Within GGA-PBEsol, the (112̄0) face of Ga₂BP₃ (P3m1) (7.3 Å thick) is found to have a surface energy σ of 0.7 J/m2.